First-principles data

compound; space group; system; functional; remark; ionization energy [eV]
Au1 Sb1 Yb1; -; (10-10) thin film, thickness of about 8 Å, with substitution of the outermost Au by Cu; r²SCAN; 4f levels left out; 4.42
half-Heusler TiNiGe; -; (110) face, 7.9 Å slab; r²SCAN; -; 4.22
MgTe (magnesium telluride); P42/mnm; (100) face, 3.9 Å slab; HSE06; -; 6.25
F2 O1 Pt1; -; 2D form; N12-SX; -; 10.39
Cs2 F6 Ir1 K1; Fm-3m; (110) face, 12.8 Å slab; optPBE-vdW; -; 3.88
Mo1 S7 Se3 W4; Cm; 2D form, 1 layer thick; rVV10; doubtful; 5.75
I6 Li2 Se1; R-3; 2D form, 2-layer; r2SCAN+D3(BJ); -; 6.59
KNaGe2As2; -; (11-20) film, about 8 Å thick; LDA; -; 3.19
LiFeCl4; I-4; (100) surface, 8.4 Å film; r²SCAN; -; 8.15
Cd1 Se3 Zn2; P31m; (10-10) face, 6.1 Å slab; HSE12s+SOC; -; 6.31
PbPo (lead polonide); Fm-3m; (001) face, 13.1 Å slab; HSE06; -; 4.72
ordered Cs0.8K0.2H; -; (11-20) thin film, approximately 9 Å thick, indexed in the ordered unit cell, with Tl on the outermost Cs sites; BEEF-vdW; -; 4.17
Mg2Cd3S5; R-3m; (11-20) surface, 3.8 Å film; HISS; -; 6.48
N2 O1 Ta1 Y1; Pmc21; (010) face, 18.4 Å slab; HISS+SOC; -; 6.16
Al1 As1 In4 P4; I-4m2; (100) face, 8.3 Å slab; PBEsol; -; 5.14
Tl2O; R-3m; sheet, 1 layer; LDA; -; 4.96